First-principles data

N on O's site in amorphous Ga-Zn oxide (Ga:Zn = 1:1), at an O site originally bonded to Ga at 1.79 Å, Zn at 1.90 Å, Zn at 1.95 Å by DFT-r2SCAN (remark: a learned potential made the glass; not checked against measurements, and a related check on crystals missed; a single hole may be bound too weakly; one site in one model) → (0/-) level's depth below the conduction band minimum 0.55 eV, (0/-) level relative to the valence band maximum 1.07 eV
H interstitial in amorphous In-Ga-Zn-O (In:Ga:Zn = 3:2:1), 174-atom model no. 3 by DD-PBE0 (remark: a learned potential made the glass; not checked against measurements) → thermodynamic transition level (+1/-1) below E_C (most favorable site per charge state, only hydride configurations at q = -1) -0.77 eV, depth of the thermodynamic transition level ε(+1/-1) below the CBM, using the most stable site for each charge -0.53 eV
O_i in low-density a-InGaZnO₄ (ρ = 5.53 g/cm³), at a site where it rests at charge 0 as a peroxide ion, with O bonded to Zn at 1.89 Å, In at 2.10 Å, and O bonded to Ga at 1.88 Å, Zn at 2.13 Å by DFT-r2SCAN (remark: a learned potential made the glass; not checked against measurements, and a related check on crystals missed; a single hole may be bound too weakly; one site in one model; includes a lasting rearrangement of the glass) → (0/-) level's depth below the conduction band minimum 0.64 eV, (-/2-) level's depth below the conduction band minimum 0.80 eV, (0/-) level relative to the valence band maximum 0.61 eV, (-/2-) level relative to the valence band maximum 0.45 eV
N_O in amorphous In-Ga-Zn-O (In:Ga:Zn = 2:1:1), site-averaged value by HSE06 (relaxed in HSE06) (remark: a learned potential made the glass; not checked against measurements, and a related check on crystals missed) → (+/0) level's depth below the conduction band minimum 0.74 eV, (0/-) level's depth below the conduction band minimum 0.85 eV, (+/-) level relative to the valence band maximum 1.61 eV, (+/0) level relative to the valence band maximum 1.65 eV, (0/-) level relative to the valence band maximum 1.54 eV
+2 charged peroxide defect (self-trapped holes) in amorphous indium gallium zinc oxide (In:Ga:Zn = 2:3:1), within a few Å of a VBM O site, initial bond lengths: O–Ga 1.90 Å, O–Zn 1.96 Å, O–In 2.09 Å by DD-PBE0 (remark: a learned potential made the glass; not checked against measurements, and a related check on crystals missed; one site in one model) → (2+/0) level's depth below the conduction band minimum 2.29 eV, (2+/0) level relative to the valence band maximum 1.56 eV
an O vacancy in amorphous In-Ga oxide (In:Ga = 2:1), 180-atom sample no. 3 by DFT-HSE06 (remark: a learned potential made the glass; not checked against measurements; the RPA puts such levels lower in energy) → depth of the thermodynamic transition level ε(+2/0) below the CBM, using the most stable site for each charge -0.37 eV
N-for-O substitution in amorphous In-Zn oxide with 1 In to every 3 Zn, O site, originally CN = 4 with r(Zn–O) = 1.92, 2.15 Å and r(In–O) = 2.17, 2.43 Å by HISS (remark: a learned potential made the glass; not checked against measurements, and a related check on crystals missed; a single hole may be bound too weakly; one site in one model; includes a lasting rearrangement of the glass) → (+/0) level's depth below the conduction band minimum 0.83 eV, (0/-) level's depth below the conduction band minimum 1.33 eV, (+/0) level relative to the valence band maximum 2.12 eV, (0/-) level relative to the valence band maximum 1.62 eV
self-trapped holes (a peroxide at charge +2) in amorphous Ga2O3, on atoms within a few Å of an O site at the top of the valence band, originally bonded to Ga at 1.76 Å, Ga at 1.83 Å by DFT-HSE06 (remark: a learned potential made the glass; not checked against measurements, and a related check on crystals missed; one site in one model) → (2+/0) level's depth below the conduction band minimum 2.21 eV, (2+/0) level relative to the valence band maximum 1.22 eV
N_O in amorphous In-Ga-Zn-O (In:Ga:Zn = 3:1:1), host O site with Ga/Zn/In/In neighbours originally at 1.86/2.06/2.34/2.48 Å by HSE06 (relaxed in HSE06) (remark: a learned potential made the glass; not checked against measurements, and a related check on crystals missed; the RPA puts such levels lower in energy; one site in one model) → (+/-) level's depth below the conduction band minimum 0.33 eV
interstitial oxygen in amorphous indium gallium oxide (In:Ga = 1:5), site optimized at q = 0 to a peroxide unit, with Ga neighbors 1.93 and 2.01 Å from one O and 1.94 and 2.18 Å from the other by HSE06 (relaxed in HSE06) (remark: a learned potential made the glass; not checked against measurements, and a related check on crystals missed; the RPA puts such levels lower in energy; one site in one model) → (0/2-) level's depth below the conduction band minimum 1.43 eV
one H substituting for O in amorphous In-Ga-Zn oxide (In:Ga:Zn = 2:1:3), site-averaged value by HISS (remark: a learned potential made the glass; not checked against measurements; leaves out sites that trap nothing, so probably too deep for the whole film; some of its traps are shallow in r2SCAN, and may ionise in a larger cell) → (+/-) level's depth below the conduction band minimum -0.52 eV, position of the +1/-1 charge-state transition below the conduction band bottom, once each charge state has taken any downhill hop -0.54 eV
N-for-O substitution in amorphous In-Ga oxide with 1 In to every 1 Ga, O site whose first coordination shell was Ga at 1.89, 1.92 and 2.20 Å plus In at 2.16 Å by DD-PBE0 (remark: a learned potential made the glass; not checked against measurements, and a related check on crystals missed; a single hole may be bound too weakly; one site in one model; includes a lasting rearrangement of the glass) → (+/0) level's depth below the conduction band minimum 1.18 eV, (+/0) level relative to the valence band maximum 2.57 eV
interstitial oxygen in amorphous indium gallium oxide (In:Ga = 3:1), site optimized at q = 0 to a peroxide unit, with In neighbors 2.12 and 2.24 Å from one O and 2.20 and 2.28 Å from the other by HISS (remark: a learned potential made the glass; not checked against measurements, and a related check on crystals missed; a single hole may be bound too weakly; one site in one model) → (0/-) level's depth below the conduction band minimum 0.40 eV, (-/2-) level's depth below the conduction band minimum 1.39 eV, (0/-) level relative to the valence band maximum 2.79 eV, (-/2-) level relative to the valence band maximum 1.79 eV
self-trapped-hole peroxide center with net charge +2 in amorphous In-Zn mixed oxide ([In]:[Zn] = 5:1), on atoms within a few Å of an O site at the top of the valence band, originally bonded to Zn at 1.94 Å, In at 2.08 Å, In at 2.11 Å, Zn at 2.18 Å by DD-PBE0 (remark: a learned potential made the glass; not checked against measurements, and a related check on crystals missed; one site in one model) → (2+/0) level's depth below the conduction band minimum 1.22 eV, (2+/0) level relative to the valence band maximum 1.34 eV
N_O in amorphous In-Ga-Zn-O (In:Ga:Zn = 4:2:3), parent site O, CN = 3: Ga (1.83 Å), Zn (2.03 Å), In (2.18 Å) by DD-PBE0 (remark: a learned potential made the glass; not checked against measurements, and a related check on crystals missed; one site in one model) → (+/-) level's depth below the conduction band minimum 0.86 eV, (+/-) level relative to the valence band maximum 2.14 eV
interstitial oxygen in amorphous indium gallium oxide (In:Ga = 1:2), local structure when q = 0: peroxide unit, one O bound to Ga/In at 1.83/2.26 Å, the other to In/In at 2.14/2.45 Å by HSE06 (relaxed in HSE06) (remark: a learned potential made the glass; not checked against measurements, and a related check on crystals missed; the RPA puts such levels lower in energy; one site in one model; includes a lasting rearrangement of the glass) → (0/2-) level's depth below the conduction band minimum 1.21 eV